DFT results

We ran PET-MAD-S 1.6 (machine-learned potential) on Zr₆CN₅ (space group P3̄1m) and found that its elastic constant C44 is 129.6 GPa, its Poisson's ratio (Hill average) is 0.229, its longitudinal speed of sound in a polycrystal is 7.911 km/s, its transverse speed of sound in a polycrystal is 4.689 km/s and its elastic Debye temperature is 672.0 K.
When Ti₃Mo₃SnGe (titanium molybdenum tin germanide) (space group R3) is calculated with PET-MAD-S 1.6 (machine-learned potential), the elastic constant C44 is 91.43 GPa, the Poisson's ratio (Hill average) is 0.265, the longitudinal speed of sound in a polycrystal is 5.795 km/s, the transverse speed of sound in a polycrystal is 3.278 km/s and the elastic Debye temperature is 430.9 K.
We ran PBEsol on InAl₄Sb₄As (space group R3m) and found that its elastic constant C44 is 24.48 GPa, its Poisson's ratio (Hill average) is 0.283, its Vickers hardness (empirical estimate) is 4.080 GPa, its longitudinal speed of sound in a polycrystal is 4.452 km/s, its transverse speed of sound in a polycrystal is 2.448 km/s and its elastic Debye temperature is 264.7 K.
When Ba₃TiSn₂O₉ (barium titanium tin oxide) (space group P3̄m1) is calculated with PBEsol, the elastic constant C44 is 99.90 GPa, the Poisson's ratio (Hill average) is 0.240, the longitudinal speed of sound in a polycrystal is 6.544 km/s, the transverse speed of sound in a polycrystal is 3.826 km/s and the elastic Debye temperature is 530.7 K.
We ran PET-MAD-S 1.6 (machine-learned potential) on AgIn₂BiI₆ (silver indium bismuth iodide) (space group R3) and found that its elastic constant C44 is 4.32 GPa, its Poisson's ratio (Hill average) is 0.415, its longitudinal speed of sound in a polycrystal is 2.023 km/s, its transverse speed of sound in a polycrystal is 0.770 km/s and its elastic Debye temperature is 75.05 K.
We ran PET-MAD-S 1.6 (machine-learned potential) on intermetallic V₅Pt₃ (space group P4̄m2) and found that its elastic constant C44 is 42.11 GPa, its Poisson's ratio (Hill average) is 0.359, its longitudinal speed of sound in a polycrystal is 5.027 km/s, its transverse speed of sound in a polycrystal is 2.354 km/s and its elastic Debye temperature is 327.6 K.
When intermetallic MgRh₂Al (space group P4/mmm) is calculated with PET-OMAD-S (machine-learned potential), the elastic constant C44 is 96.06 GPa, the Poisson's ratio (Hill average) is 0.262, the longitudinal speed of sound in a polycrystal is 6.033 km/s, the transverse speed of sound in a polycrystal is 3.427 km/s and the elastic Debye temperature is 474.0 K.
When Ti2PtAg (space group P4/mmm) is calculated with MACE-MPA-0 (machine-learned potential), the elastic constant C44 is 65.81 GPa, the Poisson's ratio (Hill average) is 0.388, the longitudinal speed of sound in a polycrystal is 4.415 km/s, the transverse speed of sound in a polycrystal is 1.891 km/s and the elastic Debye temperature is 250.9 K.
We ran PET-OMAD-S (machine-learned potential) on Na₂Li₂SrP₂ (sodium lithium strontium phosphide) (space group R3̄m) and found that its elastic constant C44 is 26.42 GPa, its Poisson's ratio (Hill average) is 0.185, its longitudinal speed of sound in a polycrystal is 5.437 km/s, its transverse speed of sound in a polycrystal is 3.379 km/s and its elastic Debye temperature is 405.3 K.
When Ba₄OSe₃ (space group R3̄m) is calculated with SevenNet-l3i5 (machine-learned potential), the elastic constant C44 is 20.35 GPa, the Poisson's ratio (Hill average) is 0.394, the longitudinal speed of sound in a polycrystal is 3.023 km/s, the transverse speed of sound in a polycrystal is 1.267 km/s and the elastic Debye temperature is 133.1 K.
We ran PET-MAD-S 1.6 (machine-learned potential) on MgSnF₆ (magnesium tin fluoride) (space group P312) and found that its elastic constant C44 is 54.40 GPa, its Poisson's ratio (Hill average) is 0.209, its longitudinal speed of sound in a polycrystal is 4.988 km/s, its transverse speed of sound in a polycrystal is 3.026 km/s and its elastic Debye temperature is 429.6 K.
We ran MACE-MPA-0 (machine-learned potential) on AlSnSe₂ (aluminum tin selenide) (space group I4/mcm) and found that its elastic constant C44 is 16.92 GPa, its highest zone-centre vibration of the computed cell is 379.9 cm⁻¹, its Poisson's ratio (Hill average) is 0.230, its longitudinal speed of sound in a polycrystal is 3.622 km/s, its transverse speed of sound in a polycrystal is 2.145 km/s and its elastic Debye temperature is 237.3 K.